| Crystal | Space group | System | Functional | Remark | Result |
|---|---|---|---|---|---|
| gas-phase dissociative ionization e⁻ + Ga(CH2SiMe3)Cl2 → GaCl2 + CH2SiMe3⁺ (rearranged) + 2 e⁻ | - | - | PBE0-D3(BJ)//ωB97X-D3(BJ) | not checked against measurements | thermochemical threshold energy at 0 K 9.59 eV |
| Ru(0001) (clean surface) | - | HfCl4 adsorbed on a full inhibitor layer of trimethylamine (bound by NMe3 → C3H8N* + ½ H2; 3.2 per nm²), less one molecule per cell,, 1.57 nm² cell | optB88-vdW//r²SCAN+rVV10 | not checked against measurements | molecular adsorption energy (negative if bound) -2.00 eV |
| reaction Rh(EtCp)(CO)2* + H* → Rh(CO)2* + EtCpH* on Rh(111) | - | EtCpH: 1-ethylcyclopentadiene | RPBE//rev-vdW-DF2 | the path may rise further; only an estimate, as no saddle converged | activation barrier from the separately adsorbed reactants 1.62 eV |
| ZnInGaO4 (indium gallium zinc oxide) | R3m | substitutional hydrogen impurity at the oxygen site, ordered model, (1 Ga + 3 Zn)-coordinated O site, charge +1, no free-carrier scattering, 1e20 defects/cm³, averaged over directions | HSE06 (partly with r²SCAN force constants) + T-matrix and Boltzmann transport | the same calculation in r2SCAN missed its lab check on dopants that give free carriers; the defect's scattering is probably a little low; the real, disordered material conducts heat much less well | lattice thermal conductivity at 200 K 33.9 W/(m K); lattice thermal conductivity at 400 K 15.2 W/(m K); lattice thermal conductivity at 600 K 9.94 W/(m K) |